Computed values

Al3Cu7La2 in P2/m was studied in r2SCAN, where its average energy of a set of vacancies equals 1.36 eV.
Within r2SCAN, Hg3AuK in Cmcm is found to have a calculated density of 9.85 g/cm³, a formation energy with respect to competing phases of 20 meV atom⁻¹, a cohesive energy per atom of 1.36 eV atom⁻¹ and a density of states at the Fermi level of 0.26 per eV per atom.
Within r2SCAN, Ta4NaO8 in Cm is found to have a formation energy of -2.84 eV atom⁻¹.
Within r2SCAN, TiGaGe in Cmcm is found to have a magnetic moment of 0.00 μB per atom.